Calculations on Ru(acac)3 adsorbed on Ru(10-11) (acac: acetylacetonate) with detailed balance with unit sticking on optB88-vdW//rev-vdW-DF2 (remark: the same calculation in rev-vdW-DF2 missed its lab check on binding energies; close to its periodic image, so may depend on the cell's size) yield a log10(k_des/s⁻¹) at 200 °C of -33.7, a log10(k_des/s⁻¹) at 300 °C of -23.6 and a log10(k_des/s⁻¹) at 400 °C of -16.5.
Calculations on Me2AlCl on bare GaN(10-10) (associative (non-dissociative) adsorption at 1.01 nm⁻²) with ωB97M-V//r2SCAN+rVV10 (remark: not checked against measurements; counts from the monomer, though the vapour can be largely dimers; at best metastable, as a reacted form is lower in r2SCAN+rVV10) yield an adsorption energy, defined as E(adsorbate/surface) − E(surface) − E(free adsorbate) of -3.05 eV.
Calculations on the gas-phase reaction Al(CH3CH(CH2)CH3)2F → Al(CH3CH(CH2)CH3)F + CH3CH(CH2)CH3 with a collision-limit estimate on CCSD(T)//PBE0-D3(BJ) with Lindemann falloff (remark: not checked against measurements) yield a log k upper limit (base 10, k in s⁻¹) at 300 °C and 100 Pa N2 of -9.7.
With LDA, we obtain for P42/nmc-phase Hf0.5Zr0.5O2 whose cation sites are 6.25% Dy and whose O sites are 1.56% vacant, the vacancies compensating the dopant (σ = 0, single SQS configuration, Hf15Zr15Dy2O63) (remark: not checked against measurements) a smallest pseudocubic lattice constant of 5.033 Å, an intermediate pseudocubic lattice parameter of 5.046 Å and a longest pseudocubic lattice parameter of 5.089 Å.
With PBE0-D3(BJ)//ωB97X-D3(BJ), we obtain for the gas-phase dissociation GaMe2(CH2tBu) → GaMe2 + CH2tBu (remark: not checked against measurements) a BDE at 0 K of 2.99 eV.
With rev-vdW-DF2//r2SCAN+rVV10, we obtain for 2,4-dimethyl-1,3-pentadiene adsorbed on α-cristobalite SiO2(101) with 4.9 single silanols per nm² (coverage 0.61 per nm², intact) (remark: the same calculation in r2SCAN+rVV10 missed its lab check) an adsorption energy, defined as E(adsorbate/surface) − E(surface) − E(free adsorbate) of -0.66 eV.
With a collision-limit estimate on ωB97M(2)//PBE0-D3(BJ), we obtain for the gas-phase reaction PCl2(OH) → PCl2 + OH (remark: not checked against measurements) a log10 k_∞ (s⁻¹), upper bound, 200 °C of -27.2, a log10 k_∞ (s⁻¹), upper bound, 300 °C of -19.3 and a log10 k_∞ (s⁻¹), upper bound, 400 °C of -13.8.
Calculations on H2 adsorbed on β-Si3N4(0001) with 6.0 OH and 6.0 NH per nm², carrying the product of O-H* + MoOF4 → O-MoOF3* + HF (surface cell area 1.50 nm²) with r2SCAN+rVV10 (remark: not checked against measurements; the precursor's own reaction is doubtful; the slab has a lower form) yield a molecular adsorption energy (negative if bound) of -0.10 eV.
Calculations on one added water molecule (whole or as two hydroxyls) in amorphous In-Zn oxide (In:Zn = 1:3) with DD-PBE0 (remark: a learned potential made the glass; not checked against measurements, and a related check on crystals missed; the sites that gave a value needn't be typical) yield a standard deviation over sites beside voids of the energy as two hydroxyls less that as the whole molecule of 0.24 eV.
Calculations on Zn and Ti co-doped wurtzite GaN (8.33% and 8.33% of cation sites, respectively) (σ = 0, single SQS configuration, Ga40Zn4Ti4N48) with r2SCAN+rVV10 (remark: the same calculation in HSE06 missed its lab check) yield a theoretical band gap E_g (counting any defect levels) of 1.88 eV.
Calculations on amorphous SiOₓ (x = 1.5) containing one interstitial La atom (ensemble mean over amorphous models, lowest-energy site in each) with PBEsol on r2SCAN geometries (remark: not checked against measurements; the glass is a bond-switching model) yield a (+3/+1) charge transition level above the VBM of 0.08 eV and a (+1/0) charge transition level above the VBM of 2.02 eV.
Calculations on an O atom (neighbours In at 2.16 Å (which has 6 O), In at 2.19 Å (6 O), In at 2.20 Å (4 O), In at 2.24 Å (6 O); 3.47 Å from the defect) at interstitial H (charge -1; as H on metal; nearest metals Zn at 1.8 Å, In at 1.8 Å, In at 2.6 Å, In at 3.2 Å and Ga at 3.3 Å) in amorphous InGaZnO4 with HSE06 on r2SCAN geometries (remark: such values missed their lab check; a learned potential made the glass; usually not the lowest form at this charge; includes a lasting rearrangement of the glass) yield a ¹⁷O NMR quadrupolar coupling parameter C_Q of -1.21 MHz and an EFG asymmetry parameter η of 0.31.
Calculations on interstitial F next to interstitial H in monoclinic HfO2 (space group P21/c) (charge +1, spin 1/2, about C1 symmetry) with r2SCAN on HSE06 geometries yield a net spin magnetization summed over all F sites of 0.08 electrons, a net spin magnetization summed over all H sites of 0.00 electrons, a net spin magnetization summed over all Hf sites of -0.02 electrons and a net spin magnetization summed over all O sites of 0.94 electrons.
Calculations on TiBr4 + Si2H6 → TiHBr3 + SiH3SiH2Br (gas-phase ligand exchange) with ωB97X-D3(BJ) yield a d(Ti–H) of the new bond in the first product of 1.65 Å, a Mayer bond order of the first product's new titanium–hydrogen bond of 0.97, a Ti Hirshfeld charge (first product) of 0.34 e, a distance between the newly bonded Si and Br atoms in the second product of 2.23 Å, a Si-Br Mayer BO (bond formed, product 2) of 1.11 and a Hirshfeld charge of the reaction-site Si atom in the second product of 0.22 e.
Calculations on an O atom (neighbours Ga at 1.86 Å (which has 4 O), Ga at 1.90 Å (4 O), Ga at 1.97 Å (3 O); 2.76 Å from the defect) at an O vacancy (charge +1; the missing O was bonded to 2 Ga and 1 Zn; nearest metals Ga at 1.8 Å, Zn at 2.0 Å, Ga at 2.7 Å, Ga at 3.2 Å and Ga at 3.7 Å) in amorphous Ga-Zn-O with Ga:Zn = 5:1 with LAK on r2SCAN geometries (remark: not checked against measurements; a learned potential made the glass; this form is never the stable one in HSE06) yield an isotropic hyperfine interaction constant of the ¹⁷O nucleus of -82.0 MHz, a principal ¹⁷O hyperfine coupling constant of smallest magnitude of -68.0 MHz, an intermediate-magnitude principal component of the oxygen-17 hyperfine interaction of -69.0 MHz and a ¹⁷O hyperfine coupling A_zz (largest-magnitude principal value) of -108 MHz.
With HSE06 on r2SCAN geometries, we obtain for an O atom (bonded to 1 In, 1 Ga and 1 Zn; 3.61 Å from the defect) at an O vacancy (charge +2; the missing O was bonded to 2 In, 1 Ga and 1 Zn; nearest metals In at 2.1 Å, Ga at 2.2 Å, Zn at 2.5 Å, Zn at 3.6 Å and In at 3.6 Å) in amorphous In-Ga-Zn-O (In:Ga:Zn = 1:3:2) (remark: such values missed their lab check; a learned potential made the glass) a ¹⁷O NMR quadrupolar coupling parameter C_Q of 4.66 MHz.
With r2SCAN+rVV10 with HSE06 band edges, we obtain for Ti substituting for In in zinc-blende indium arsenide (remark: this method missed its lab check) a most positive stable charge state of 1 e and a q_min (lowest stable charge state) of 0.00 e.
Calculations on a shorted capacitor of wurtzite ZnO (0001) between N-ended NbN(111) electrodes (8 cation planes thick, rock-salt NbN strained to fit the film, abrupt single-domain model) with PBEsol with a finer k-mesh on r2SCAN+rVV10 geometries (remark: the same calculation in r2SCAN+rVV10 missed its lab check; an electrode reconstructed; sensitive to the k-mesh; carriers spilled into the film in r2SCAN+rVV10, so barriers and fields reflect a pinned band edge, not the interface; includes any change in the interface's bonding) yield a Φ_n(P away from electrode) − Φ_n(P toward electrode) of -0.54 eV.
Calculations on dissociation of adsorbed SiClCH3 into adsorbed SiCH3 and an adsorbed Cl atom on Si-terminated MnP-type RhSi(011) (axes b < a < c) with optB88-vdW//rev-vdW-DF2 (remark: not checked against measurements) yield a surface reaction energy ΔE, each adsorbate in its own cell of -0.01 eV.
With HSE06, we obtain for a missing Al atom in theta-alumina (lowest-energy structure taken separately for each charge) (remark: the supercell may bias an open shell's anisotropy; not checked against measurements) a dΔE_f/dε for (001) in-plane biaxial strain (positive in tension), q = -2, ε_F = 0 at the VBM of 200 meV/% and a dE^f/dε under [100] uniaxial tension, charge state -2, E_F = E_V of -45 meV/%.
Calculations on the indium–xenon neutral-atom pair in isolation (lowest electronic state found, relative to the separated-atom limit) with scalar-relativistic MP2 (remark: not checked against measurements) yield an interaction energy at a separation of 2 Å of 8.436 eV, an interaction energy at a separation of 2.2 Å of 4.432 eV, an interaction energy at a separation of 2.4 Å of 2.323 eV, an interaction energy at a separation of 2.6 Å of 1.192 eV, an interaction energy at a separation of 2.8 Å of 0.581 eV and an interaction energy at a separation of 3 Å of 0.254 eV.
With r2SCAN, we obtain for interstitial Ru in amorphous AlN (charge state +1, averaged over cells) (remark: a learned potential made the glass) a Ru Bader charge, initial configuration of migration of -0.06 e, a M_tot (initial state of migration) of 1.7 μ_B, a minimum Ru–neighbour separation at the beginning of the migration path of 1.97 Å and an initial-state strain energy of the glass matrix for migration of 2.96 eV.
Calculations on a 5-atom Ti cluster on TiN(111), with a full layer of O in the places of the next N (lowest form found, unreacted with the surface) with PBEsol (remark: the same calculation in r2SCAN+rVV10 missed its lab check; rests on an intact structure that is metastable against reacting with the surface; its magnetic state differs between methods; an idealized termination) yield a per-atom dissociation energy of the supported cluster into isolated adatoms of -0.84 eV, a ΔE for detaching one adatom to infinite separation on the surface of -1.20 eV, an energy per atom above the bulk-metal reference of 0.33 eV, a per-atom atomisation energy of the adsorbed cluster into gas-phase atoms, leaving the clean slab of 5.49 eV and a fragmentation energy into adsorbed clusters of 3 and 2 atoms of -1.22 eV.
Calculations on the reaction Ta((CH3)3CN)(N(CH3)2)(NH2)* + H* → Ta((CH3)3CN)(NH2)* + HN(CH3)2* on N-terminated ε-TaN(10-11) with optB88-vdW//rev-vdW-DF2 (remark: the same calculation in rev-vdW-DF2 missed its lab check; the saddle is only one stage's, and another may be higher; a much lower path may exist; DFT didn't follow the whole path) yield an activation energy relative to the separately adsorbed reactants of 2.12 eV.
With transition-state theory on rev-vdW-DF2//r2SCAN+rVV10 (no better than guessing on published processes), we obtain for the initial uptake of Hf(NO3)4 with no inhibitor on bare W(110) versus amorphous Si3N4 with 4.3 NH2 and 4.3 NH per nm² (precursor at 10 Pa) (remark: this method missed its lab check on sticking probabilities; first steps on ideal surfaces, not a film's selectivity; one patch of a glass that a learned potential made; the limits are for a further step that takes 1 s or no time; the slab has a lower form; this approach missed its lab check on selectivity; uptake on Si3N4 may be too high; uptake on W(110) may be too high) a lower bound on the orders of magnitude by which uptake is faster on W(110) than on Si3N4 at 150 °C of 0.0 and an orders of magnitude by which uptake on W(110) is faster than on Si3N4 at 150 °C, upper limit of 1.6.
With PBE0-D3(BJ)//ωB97X-D3(BJ), we obtain for the gas-phase dissociative ionization e⁻ + RhCp(py) → Rh(py)⁺ (rearranged) + Cp + 2 e⁻ (py: pyridine) (remark: not checked against measurements) a thermochemical threshold at 0 K of 9.82 eV.
Calculations on solid C20H34Ge2N4 (SMILES CC[N]1[Ge][N](CC)c2cc3c(cc21)[N](CC(C)(C)C)[Ge][N]3CC(C)(C)C) (4 formula units per primitive cell of the P21/c molecular crystal) with rev-vdW-DF2 (remark: this method missed its lab check on differences between like compounds; this functional's sublimation energies depend on the pseudopotentials) yield an energy of sublimation in the static-lattice approximation of 159.4 kJ mol⁻¹, an enthalpy of sublimation at 298 K, estimated as the static sublimation energy minus 2RT of 154.5 kJ mol⁻¹, a negative of the intermolecular contribution to the lattice energy (−U_inter) of 167.3 kJ mol⁻¹ and a monomer relaxation energy E(optimized) − E(crystal geometry) of -7.9 kJ mol⁻¹.
Calculations on the reaction SiCl4 → SiCl3* + Cl* on bare (100)-oriented Ge surface reconstructed into a p(2×2) pattern of tilted dimers (cell footprint 1.28 nm², gas pressure set to 10 Pa) with transition-state theory on rev-vdW-DF2//r2SCAN+rVV10 (remark: this method missed its lab check on sticking probabilities; a lower path may exist; with estimated vibrations) yield an Arrhenius activation energy for reaction from the adsorbed state (250 °C) of 0.49 eV, a decadic logarithm of the rate coefficient in s⁻¹ for reaction out of the adsorbed state at 250 °C of 8.3, a log10 k_r (reverse reaction, k_r in s⁻¹) at 250 °C of -1.7 and a log₁₀ of the forward reaction rate per surface site (s⁻¹) at 250 °C, back reaction ignored of -0.3.
With RPBE ΔSCF on r2SCAN+rVV10 geometries, we obtain for a Cl atom (bonded to Cl; one of 2 alike) of gaseous chlorine (Cl2) (isolated-molecule calculation) a Cl 2p3/2 CEBE (vs. vacuum, calibrated to one measured line) of 207.84 eV and a ΔBE(Cl 2p3/2) vs. Cl bonded to H in HCl(g) of 0.45 eV.
Calculations on an O atom (bonded to 3 In; 2.82 Å from the defect) at an O vacancy holding one H (charge +1; as H on metal; the missing O was bonded to 3 In; nearest metals In at 2.3 Å, In at 2.7 Å, In at 2.8 Å, In at 2.8 Å and In at 3.6 Å) in amorphous In2O3 with HSE06 on r2SCAN geometries (remark: such values missed their lab check; a learned potential made the glass) yield a ¹⁷O NMR quadrupolar coupling parameter C_Q of 5.43 MHz.
With r2SCAN+rVV10, we obtain for SO2 on Si(111) whose top Si atoms each carry one H (associative (non-dissociative) adsorption at 0.87 nm⁻²) (remark: not checked against measurements) an adsorption energy, defined as E(adsorbate/surface) − E(surface) − E(free adsorbate) of -0.18 eV.
Calculations on the sulfur–scandium neutral-atom pair in isolation (lowest electronic state found, relative to the separated-atom limit) with scalar-relativistic LDA (remark: not checked against measurements) yield an interaction energy at a separation of 1.6 Å of -0.325 eV, an interaction energy at a separation of 1.8 Å of -4.717 eV and an interaction energy at a separation of 2 Å of -6.257 eV.